{"formula": "BaAgScTe2Se", "sg": "Cmcm", "xc": "r²SCAN+rVV10 shifted to the HSE06 gap", "theoretical blueshift of the absorption onset from the bandgap [eV]": 0.41, "E_onset (direct absorption, α = 10/μm) [eV]": 2.50, "coefficient of direct absorption for 589 nm light [per μm]": 3.9, "maximum theoretical PV efficiency for a 0.5-micrometer-thick absorber (direct absorption only) [%]": 20.1}
{"formula": "K2PdAs2Se6", "sg": "P-3", "xc": "r²SCAN+rVV10 shifted to the HSE06 gap", "theoretical blueshift of the absorption onset from the bandgap [eV]": 0.38, "E_onset (direct absorption, α = 10/μm) [eV]": 1.35, "coefficient of direct absorption for 589 nm light [per μm]": 30, "maximum theoretical PV efficiency for a 0.5-micrometer-thick absorber (direct absorption only) [%]": 19.4}